Crystal	Space group	Case	Theory	Remark	Result
hexagonal TaSi2 (tantalum disilicide)	P6222	F diffusing interstitially, fastest diffusion direction, nearly isotropic, p(HF) = p(H2) = 1 bar, assuming a dilute solution and no compound formation	r²SCAN+rVV10 + harmonic transition-state theory on rescaled r²SCAN geometries and vibrations	not checked against measurements	base-10 logarithm of the permeability in atoms per meter per second at 100 °C -39.2; base-10 logarithm of the permeability in atoms per meter per second at 400 °C -13.9; base-10 logarithm of the permeability in atoms per meter per second at 800 °C -2.0
β-Si3N4(0001) with 6.0 NH2 and 6.0 NH per nm²	-	etch step (*N)SnF3 + HF(g) + H2O(g) → *NH + H2O(g) + SnF4(g) (HF breaking the last Sn-N back bond, with H2O as the proton's relay; once the site has reacted with 2 HF; Sn in place of the reacting Si atom; the site also has a dative bond to *NH; the site also has a dative bond to *NH2), 1.50 nm² cell	HSE06-D3(BJ)//r²SCAN+rVV10 with a ωB97M-V cluster correction	not checked against measurements	combined adsorption energy E_ads of both molecules in the pre-reaction complex (negative if favourable) -1.15 eV; reaction energy from separated reactants to separated products 1.46 eV; energy of reaction from infinitely separated reactants to surface-bound products prior to desorption -1.54 eV; combined desorption energy of the two volatile products 3.00 eV
cubic NiAl (nickel monoaluminide)	Pm-3m	vacancy-assisted Ge migration, Al-site species + V_Al pair, chemical-potential range cut off by elemental precipitation or spontaneous vacancies, stability against other compounds not imposed	optB86b-vdW on r²SCAN geometries	the same calculation in r2SCAN missed its lab check; an upper bound; diffusion in real samples may be far faster	Ni-rich activation energy for diffusion via equilibrium vacancies 2.42 eV; Al-rich activation energy for diffusion via equilibrium vacancies 3.48 eV
diamond (carbon)	-	Mg_C, charge -1, spin 1/2, about C3v symmetry, nucleus: C with 4 C at 1.49 to 1.56 Å and 1 Mg at 2.55 Å, 1.49 Å from the atom with the most spin, mean of 3 alike	DD-PBE0 on HSE06 geometries	-	¹³C isotropic hyperfine parameter a_iso -17.3 MHz; ¹³C anisotropic hyperfine parameter b (A∥ = a + 2b) 1.83 MHz; Voronoi atomic spin population ρ 0.004 electrons
hydroxylated α-cristobalite SiO2(101) with 4.9 single silanols per nm²	-	reaction O-Hf(OEt)3* → O-HfH(OEt)2* + MeCH=O (β-hydride elimination; following O-H* + Hf(OEt)4 → O-Hf(OEt)3* + EtOH; the grafted Hf is bonded to one O and one OH of the surface), 1.63 nm² simulation cell	RPBE//r²SCAN+rVV10	not checked against measurements; the saddle may be that of another motion	activation energy barrier (E_a) 1.87 eV; reverse barrier from the adsorbed products 0.19 eV; overall barrier height, largest energy difference between any state and a later, higher one, counting desorption 2.00 eV
the gas-phase dissociative electron attachment e⁻ + WO2Br2 → WO2Br + Br⁻	-	-	PBE0-D3(BJ)//ωB97X-D3(BJ)	not checked against measurements	0 K thermochemical limit for the reaction 0.73 eV
cubic InP (indium monophosphide)	F-43m	Si_P at the (110) APB, with an in-plane translation away from the ideal structure, q = -1	PBEsol on r²SCAN geometries	not checked against measurements; the reference site may not be converged	segregation energy at the site closest to the fault plane (negative = bound) -0.483 eV
CrB-type ZrPt	-	axes a < c < b	r2SCAN	the lattice has imaginary phonons at 295 K in one or more functionals	lattice parameter a 3.442 angstrom; b-axis lattice constant 10.398 angstrom; unit cell dimension c 4.280 angstrom
the reaction CH3N* → CH2N* + H* on Si-terminated hexagonal MoSi2(10-11)	-	-	RPBE//rev-vdW-DF2	-	E_a from the adsorbed reactant 0.95 eV
underdense amorphous InGaZnO4 of density 4.75 g/cm³	-	Zn atom (bonded to 4 O; 2.80 Å from the defect) at interstitial H (charge -1; as a hydroxyl; nearest metals In at 2.5 Å, Zn at 2.6 Å, In at 2.8 Å, Zn at 2.8 Å and Zn at 2.8 Å)	LAK on r²SCAN geometries	such values missed their lab check; a learned potential made the glass; metals trap two of the electrons, and in HSE06 such forms are almost never as stable as charge +1; includes a lasting rearrangement of the glass	⁶⁷Zn quadrupole coupling constant (C_Q) -16.7 MHz
short-circuited Pt(001)/PbZr0.5Ti0.5O3(001)/Pt(001) capacitor with a tetragonal P4mm film	-	17 cation planes thick, ending in PbO, ordered alloy, fcc Pt strained to fit the film, abrupt single-domain model	PBEsol with a finer k-mesh on r²SCAN+rVV10 geometries	the same calculation in HSE06 missed its lab check	electron SBH at the interface on the tail side of the polarization vector 1.63 eV; Schottky barrier for electrons Φ_Bn (P toward the contact) 1.23 eV; φ_Bp at the interface where P points from the electrode into the film 0.76 eV; hole barrier height for polarization directed toward the interface 1.17 eV
substrate-free ZrO2 film 8 cation layers thick, cut parallel to the (100) plane of the tetragonal P42/nmc crystal	-	reference cell for hkl: 3.6 × 3.6 × 5.2 Å, adsorbate loading per face: 3 HF per 37 Å²	one-shot HSE06 on r²SCAN+rVV10 orbitals and geometries	not checked against measurements; it may have no barrier to the lower form; sensitive to the arrangement of H; only metastable; the k-mesh can miss a band edge	ionisation energy I measured to the upper of the slab's two vacuum levels 8.51 eV; ionization energy of the surface with the lower vacuum level 8.18 eV; higher-vacuum-level-side electron affinity 2.99 eV; EA (lower-vacuum-level face) 2.65 eV; computed E_g (counting any surface states) 5.52 eV
acetic acid adsorbed on chlorinated monoclinic HfO2(-111), with 2.3 terminal Cl and 6.9 bridging Cl per nm²	-	molecularly adsorbed at 0.76 per nm²	rev-vdW-DF2//r²SCAN+rVV10	not checked against measurements	ΔE_ads (negative means binding) -0.55 eV
3R-moly disulfide	R3m	Fe_i, best-case growth conditions for incorporation, μ_Fe = 0 eV with the elemental standard state as zero	r²SCAN+rVV10 with HSE06 band edges	a lower state may be missing; not checked against measurements	E_form at the VBM (q = +2) 0.49 eV; E_form at the VBM (q = +1) 0.59 eV; E_form at the VBM (q = 0) 1.72 eV; E_form at the VBM (q = -1) 2.98 eV; E_form at the VBM (q = -2) 4.32 eV; energy of defect formation with the Fermi level at the gap centre 1.30 eV
gas-phase dissociative electron attachment e⁻ + Ni(NMe2)2 → Ni(NMe2)⁻ + NMe2	-	-	B2GP-PLYP-D3(BJ)//ωB97X-D3(BJ)	not checked against measurements; a ground state's spin is unsure	0 K thermochemical limit for the reaction 2.33 eV
Be-substituted rocksalt MgO (3 Be_Mg per 16-f.u. cell)	-	single quasi-random supercell, zero stress	PBEsol	not checked against measurements	ΔE vs. 0.812 rocksalt MgO + 0.188 wurtzite BeO 248.1 meV per formula unit
substrate-free Hf0.5Zr0.5O2 film 8 cation layers thick, cut parallel to the (112) plane of the tetragonal P42/nmc crystal	-	cations ordered in alternating Hf and Zr planes, 2 H2O added to each face of the 37 Å² surface cell, Miller indices for a 3.6 × 3.6 × 5.2 Å cell	r²SCAN+rVV10	not checked against measurements; it may have no barrier to the lower form; only metastable	surface stress component parallel to the 5.06 Å lattice vector (positive = tensile) -1.53 N/m; surface stress ⊥ 5.06 Å cell edge (+ tensile, − compressive) 3.08 N/m; absolute value of the shear surface stress τ_xy with x parallel to the 5.06 Å lattice vector 0.02 N/m
the reaction BHBr* → BH* + Br* on W(110)	-	-	RPBE//rev-vdW-DF2	-	E_a from the adsorbed reactant 0.32 eV
cubic HfN (hafnium(III) nitride)	Fm-3m	vacancy-assisted Au migration, substituting for Hf, as a complex with a vacant Hf site	RPBE on r²SCAN geometries	the same calculation in r2SCAN missed its lab check	activation energy of diffusion at a fixed vacancy concentration 2.92 eV
beta-Ga2O3 (101) twin GB	-	-	HSE06	not checked against measurements	grain-boundary energy, γ_GB 0.270 J/m²
gas-phase abstraction from AlF3 by CH3 to form AlF2 and CH3F	-	-	ωB97M-V//ωB97X-D3(BJ)	-	298 K reaction enthalpy 182.9 kJ mol⁻¹; molar Gibbs energy change on reaction at 100 °C and a pressure of 1 bar 177.5 kJ mol⁻¹; molar Gibbs energy change on reaction at 200 °C and a pressure of 1 bar 176.6 kJ mol⁻¹; molar Gibbs energy change on reaction at 300 °C and a pressure of 1 bar 176.0 kJ mol⁻¹; molar Gibbs energy change on reaction at 400 °C and a pressure of 1 bar 175.7 kJ mol⁻¹
rutile SnO2	P42/mnm	interstitial O, charge +1, spin 1/2, about C1 symmetry, nucleus: Sn with 6 O at 1.96 to 2.11 Å, 2.11 Å from the atom with the most spin	DD-PBE0 on HSE06 geometries	the isotropic part lacks core polarization	isotropic ¹¹⁹Sn hyperfine coupling constant A_iso 32.8 MHz; axial component b of the tin-119 hyperfine tensor (A∥ = A_iso + 2b) -2.74 MHz
Si dangling bond backed by two O and one Si near the SiO2/Si(001) interface (model 2)	-	0.9 Å into the amorphous SiO2 from interface 1, total charge 0, reaction: Si• + H2 → Si-H + H	HISS + transition-state theory with a kT/h prefactor	one path at one site in one model; an end point may not be fully relaxed; the same calculation in HSE06 missed its lab check	log10 of the forward rate constant (s⁻¹) from the ZPE-corrected barrier at 125 °C 3.6; log10 of the forward rate constant (s⁻¹) from the ZPE-corrected barrier at 400 °C 7.6
cubic BaPt4Ge12	Im-3	at the r2SCAN equilibrium geometry	HSE06 + Boltzmann transport with a constant mean free path	the same calculation in r2SCAN missed its lab check	ordinary R_H at 295 K (low-field limit, negative if electron-like) 6.03 ×10⁻¹⁰ m³/C